Computed values

## BaZrO₃ (space group Pm3̄m), cleavage on the (110) plane, cubic perovskite structure, a cut that shares one atomic plane's atoms between the two sides, with O outermost on both sides
DFT-r2SCAN results
remark: not checked against measurements; this cut was chosen for its relaxed work, and a flat one may break fewer bonds
rigid W_sep (both faces together, unrelaxed): 4.62 J/m^2
σ_max of the rigid traction–separation curve: 28.7 GPa
opening δ at σ_max: 0.6 angstrom
unrelaxed cleavage energy per broken bond: 0.90 eV

## TaN (space group P-62m), cleavage on the (10-10) plane, ε-phase structure, cut between atomic planes 1.50 Å apart, with Ta and N outermost on one side and Ta on the other
DFT-r2SCAN results
remark: not checked against measurements; r2SCAN probably overstates the clean faces' magnetism
rigid W_sep (both faces together, unrelaxed): 7.21 J/m^2
σ_max of the rigid traction–separation curve: 57.8 GPa
opening δ at σ_max: 0.51 angstrom
unrelaxed cleavage energy per broken bond: 2.27 eV

## LiNbO3 (space group R3c), cleavage on the (10-11) plane, LiNbO3-type structure, a corrugated cut whose sides interlock by 0.60 Å, with O outermost on both sides
DFT-r2SCAN results
remark: not checked against measurements; may depend on the slab's thickness; this cut was chosen for its relaxed work, and a flat one may break fewer bonds
rigid W_sep (both faces together, unrelaxed): 4.66 J/m^2
unrelaxed cleavage energy per broken bond: 0.91 eV

## Si₂N₂O (space group Cmc2₁), cleavage on the (100) plane, sinoite structure, axes c < b < a, a cut that shares one atomic plane's atoms between the two sides, with O outermost on both sides
PBEsol on rescaled r²SCAN geometries results
remark: not checked against measurements; may be of another magnetic state; this cut was chosen for its relaxed work, and a flat one may break fewer bonds
rigid W_sep (both faces together, unrelaxed): 6.30 J/m^2
σ_max of the rigid traction–separation curve (estimated at the r²SCAN peak position): 51.5 GPa

## SrTiO₃ (space group Pm3̄m), cleavage on the (111) plane, cubic perovskite structure, a cut that shares one atomic plane's atoms between the two sides, with O outermost on one side and Sr and O on the other
r²SCAN+rVV10 on r²SCAN geometries results
remark: not checked against measurements; in r2SCAN the structure is unstable, or nearly so, even before it's strained; may depend on the slab's thickness; this cut was chosen for its relaxed work, and a flat one may break fewer bonds
rigid W_sep (both faces together, unrelaxed): 5.92 J/m^2

## PdSi (space group Pnma), cleavage on the (100) plane, MnP-type structure, axes b < a < c, cut between atomic planes 0.83 Å apart, with Si outermost on both sides
RPBE on rescaled r²SCAN geometries results
remark: not checked against measurements
rigid W_sep (both faces together, unrelaxed): 2.80 J/m^2
σ_max of the rigid traction–separation curve (estimated at the r²SCAN peak position): 21.8 GPa